| Formula | Method | Remark | Result | experimental value |
|---|---|---|---|---|
| tetragonal In(001) grown on hexagonal Tc(0001), lattice match 2 | r2SCAN+rVV10 | - | interfacial work of separation 2.64 J m-2; smallest cross-interface atomic separation 2.78 Å; ΔΦ (In relative to Tc) -0.659 eV | - |
| AuNb on amorphous SiO2 | r2SCAN with HSE06 band edges | a learned potential made the glass; doubtful | φ_Bp 4.89 eV | - |
| Fm-3m Al(110) on F-43m GaAs(111)A, fit 4 | r2SCAN+rVV10 with HSE06 band edges | this method failed a lab check: a barrier's change between two metals on one substrate | φ_Bn 0.802 eV; φ_Bp 0.504 eV | Al on GaAs: Schottky barrier for electrons 0.8 eV (300 K, vacuum cleaved, C-V), Schottky barrier for holes 0.62 eV (interface Fermi level above valence-band maximum) |
| tetragonal CaGeN2(001)/orthorhombic Cs2S(100) heterojunction | r2SCAN+rVV10 with HSE06 band edges | - | VBO (CaGeN2 relative to Cs2S) 0.254 eV; CBO (CaGeN2 relative to Cs2S) 1.05 eV | - |